Formula & Symmetry & System & Functional & Remark & Result \\
\hline
PuGe₃ & Pm3̄m, No. 221 & - & r²SCAN & not the ground state & DOS near E_F (about ±0.4 eV) 0.876 states/eV per atom; spin polarization P close to the Fermi level 41.98 %; largest atomic spin magnetic moment 4.899 Bohr magnetons \\
MnCr₅Si₂ & P4̄m2, No. 115 & neutral silicon on the chromium site (site 2 of 2), 32-atom supercell, elemental reference states & GGA-PBEsol & - & E_f 0.74 eV \\
Pd8In2Bi & Cmmm & Cd substituting for In, 1 in 6 & HSE & - & substitution energy 0.94 eV \\
uranyl metaborate & - & sheet & HSE & - & calculated largest gap near E_F 4.969 eV; calculated E_gap (HOMO-LUMO) 4.969 eV \\
AuNaSe₂ & P2₁/c, No. 14 & (010) surface, d_slab = 12.5 Å & PET-OMAD-S (machine-learned potential) & - & specific surface energy 0.66 J/m² \\
Ga₆P₅Sb & Cm, No. 8 & (010) surface, d_slab = 11.7 Å & HSE & - & specific surface energy 0.89 J/m² \\
WNbC₂ & Imm2, No. 44 & - & HSE & doubtful: it includes the strain energy of another functional's geometry & formation energy referenced to the P6̄m2 phases of WC and NbC 21.84 meV atom⁻¹ \\
Ti₆C₅O & C2/m, No. 12 & - & GGA-PBEsol & - & DOS near E_F (about ±0.4 eV) 0.275 states/eV per atom \\
FeMn₂B₂ & P4/mbm, No. 127 & (101) surface, d_slab = 6.4 Å & HISS & doubtful & work function φ 4.08 eV \\
NbAs2 & C2/m & Zr substituting for Nb, 1 in 16 & rev-vdW-DF2 & doubtful: it includes the strain energy of another functional's geometry & substitution energy -0.51 eV \\
BiSF & Pnma & sheet, 1 layer & vdW-DF2 & - & ionization energy 6.30 eV \\
PtCuF₆ & R3̄, No. 148 & (101̄0) surface, d_slab = 5.8 Å & r²SCAN & - & largest atomic spin magnetic moment 0.885 Bohr magnetons \\
LaTi2O6 & I-42m & - & SCAN & doubtful: it includes the strain energy of another functional's geometry & E_form -3.25 eV atom⁻¹ \\
ScGaAl4N6 & P3m1 & P substituting for N (site 2 of 6), 1 in 24 & MACE-MPA-0 (machine-learned potential) & - & substitution energy 3.63 eV \\
NbMoCoAl9 & P312 & Ag substituting for Al (site 3 of 4), 1 in 27 & mBEEF & doubtful: it includes the strain energy of another functional's geometry & substitution energy 1.08 eV \\
Zn₃NiY & P2₁/m, No. 11 & - & vdW-DF & - & calculated energy band gap 0.00 eV \\